When ordered Sn1.5Ge0.5C in P3m1, No. 156 (at 6 GPa) is calculated with r2SCAN+rVV10, the density of electronic states g(E) within roughly 0.4 eV on either side of the Fermi level is 0.186 states/eV per atom.
When ordered Sn0.5Ge0.5Te in Pmn21, No. 31 (at 1 GPa) is calculated with rev-vdW-DF2, the volume per atom is 29 Å³/atom.
We ran PBE+D3(BJ) on cinnabar (HgS) in P3221 (-3% biaxial strain in the (0001) plane) and found that its frequency of the lowest Γ-point optical mode (negative values denote imaginary frequencies) is 33.04 cm^-1.
When NbWS2Se2 in P3m1, No. 156 (+1% biaxial strain in the (0001) plane) is calculated with r²SCAN, the density of electronic states g(E) within roughly 0.2 eV on either side of the Fermi level is 0.454 states/eV per atom.